First-principles data

Crystal & System & Theory & Vertical position of P above the clean surface's outermost atoms [Å] & Distance between P and the closest Cu atom [Å] & net Bader charge of P [e] \\
\hline
atomic P on the Cu(111) surface & 2.0 P atoms/nm², most stable site & rev-vdW-DF2 & 1.64 & 2.23 & -0.20 \\